Compound & Symmetry & Theory & Result & lab value \\
\hline
NbCoBe4 & Cmmm, #65 & r2SCAN & density 5.22 g cm⁻³; atomization energy per atom 4.59 eV atom⁻¹; DOS(E_F) 0.40 per eV per atom & - \\
GdOF & Pnma & r2SCAN & density 8.26 g cm⁻³; energy above the convex hull of competing phases 37 meV atom⁻¹; atomization energy per atom 6.65 eV atom⁻¹ & GdOF (phase not stated): density 7.67 g/cm³ \\